First-principles data

Task: estimate the DFT-PBEsol result for CaN6Ni2Y5(100) (P4mm).
Answer: surface energy 1.07 J/m²

Q: What does DFT-r2SCAN give for Cu2HfRu5 (I4/mmm)?
A: The energy of formation is 0.08 eV per atom.

Task: estimate the r²SCAN+U result for Fe3O6W (R-3) (remark: with a gain too small to trust).
Answer: twist of the spin spiral 322 ° per nm and period of the spin spiral 11 Å

Task: estimate the r²SCAN+U result for CaLaMo2O7 (C2/c).
Answer: shear modulus 88 GPa and Young's modulus 226 GPa

Q: What does r²SCAN+rVV10 give for Ga2MoO6 (P2/c)?
A: The density is 5.51 g/cm³, the energy above competing phases is 38 meV/atom and the cohesive energy is 5.33 eV/atom.

Q: What does DFT-r2SCAN give for Zr3TaMn3 (P6mm)?
A: The theoretical band gap is 0.00 eV.

Q: What does r²SCAN+rVV10 give for FNiSe5Si2 (P-1) (remark: the magnetic order is undecided)?
A: The largest atomic moment is 0.89 μB, the magnetisation is 0.06 T, the size of the spin polarisation at Fermi level is 93 % and the lead of parallel spins over the best other order is 0.0 meV per magnetic atom.

Q: What does DFT-r2SCAN give for AgC3Zn5 (P3)?
A: The volume is 13.4 Å³ per atom.

Task: estimate the DFT-r2SCAN result for CuO6S2Sr (P-1).
Answer: energy of formation -1.80 eV per atom

Task: estimate the G₀W₀@r²SCAN result for Ba6In4NHOF24 (P1) (start: r²SCAN).
Answer: least direct gap by G0W0 from r2SCAN 5.51 eV and excess of the least direct gap over the band gap by G0W0 from r2SCAN 0.11 eV

Q: What does r²SCAN+rVV10 fit to orders give for chromium thiochloride (CrSCl) (I4_1/a)?
A: The magnon bandwidth by the fit to orders is 57 meV, the Curie-Weiss temperature by the fit to orders is 219 K, the mean-field Curie temperature by the fit to orders is 219 K and the spin-wave stiffness by the fit to orders is 39 meV Å².

Task: estimate the DFT-HSE06 result for Cu3Mn4Te8V (P-42m).
Answer: theoretical band gap 0.65 eV